1. clean TiN(100), reaction Ru(EtCp)(NC4H4) → C11H12NRu* + H* (by C-H scission, on the surface's metal atoms; Ru(EtCp)(NC4H4) = (ethylcyclopentadienyl)(pyrrolyl)ruthenium) at a full inhibitor layer of butanethiol (bound by BuSH → C4H9S* + ½ H2; 5.6 per nm²), 1.78 nm² periodic slab model: optB88-vdW//r2SCAN+rVV10 (remark: not checked against measurements; a structure isn't fully relaxed; from a constrained structure, not a true saddle; the inhibitors move aside, over an unknown barrier; the reference layer relaxed to a lower form) ΔE_TS (vs. separated reactants) 5.78 eV, change in transition-state energy on inhibition, inhibited minus uninhibited, most favourable site on each surface 6.36 eV
2. amorphous Al2O3 with 7.2 OH per nm², (cyclopentadienyl)indium adsorbed on a full inhibitor layer of (dimethylamino)trimethylsilane (bound by SiMe3(NMe2) + H* → SiC3H9* + C2H7N; 2.7 per nm²), 1.11 nm² cell: HSE06-D3(BJ)//r2SCAN+rVV10 (remark: not checked against measurements; one patch of a glass that a learned potential made; the slab has a lower form) energy of molecular adsorption, with negative values meaning bound -0.66 eV
3. amorphous HfO₂ film surface with an areal OH density of 6.7/nm², reaction MoCl5 → MoCl4* + Cl* at a full inhibitor layer of trimethoxy(propyl)silane (bound by Si(nPr)(OMe)3 + H* → SiC5H13O2* + CH4O; 2.5 per nm²), 1.19 nm² periodic slab model: rev-vdW-DF2//r2SCAN+rVV10 (remark: not checked against measurements; from a constrained structure, not a true saddle; one patch of a glass that a learned potential made) ΔE_TS (vs. separated reactants) 1.09 eV, surface reaction barrier starting from the adsorbed state 1.67 eV, change in transition-state energy on inhibition, inhibited minus uninhibited, most favourable site on each surface 3.25 eV
4. bare Ru(0001), bis(acetylacetonato)dicarbonylruthenium adsorbed on a full inhibitor layer of acetylacetone (enol) (bound by Hacac → C5H7O2* + ½ H2; 2.5 per nm²), 1.57 nm² cell: r2SCAN+rVV10 (remark: not checked against measurements; the adsorbed precursor has a lower state, perhaps behind a barrier; the inhibitors move aside, over an unknown barrier) energy of molecular adsorption, with negative values meaning bound -1.19 eV
5. amorphous SiO2 with 4.1 OH per nm², reaction Ir(MeCp)(chd) → Ir(MeCp)* + chd (Ir(MeCp)(chd) = (1,3-cyclohexadiene)(methylcyclopentadienyl)iridium), 1.45 nm² cell, gas at 10 Pa: transition-state theory on ωB97M-V//r2SCAN+rVV10 (remark: r2SCAN+rVV10 missed its lab check on sticking probabilities; one patch of a glass that a learned potential made; the products lie above the transition state; the slab has a lower form; with estimated vibrations) log10 of the forward rate constant from the adsorbed state (s⁻¹) at 250 °C -9.4
6. bare W(110), reaction HfCp(NMe2)3 → Hf(C5H5)(NMe2)2* + NMe2* (HfCp(NMe2)3 = (cyclopentadienyl)tris(dimethylamido)hafnium) at a full inhibitor layer of 1-octanethiol (bound by OctSH → C8H17S* + ½ H2; 6.1 per nm²), 1.48 nm² cell: r2SCAN+rVV10 (remark: not checked against measurements; a structure isn't fully relaxed; a surface atom is drawn up, over an unknown barrier; from a constrained structure, not a true saddle) ΔE_TS (vs. separated reactants) 10.99 eV, surface reaction barrier starting from the adsorbed state 11.49 eV, change in transition-state energy on inhibition, inhibited minus uninhibited, most favourable site on each surface 13.96 eV
7. clean Cu(111) surface, tetrakis(dimethylamido)hafnium adsorbed on a full inhibitor layer of octylphosphonic acid (bound by OctPO3H2 → PC8H18O3* + ½ H2; 5.4 per nm²), 1.48 nm² periodic slab model: r2SCAN+rVV10 shortest distance from the molecule's Hf to an inhibitor's H 3.30 Å, precursor Hf height above the top non-hydrogen atom of the undisturbed layer 3.9 Å, net molecular charge in the adsorbed state (Bader partitioning) 0.01 e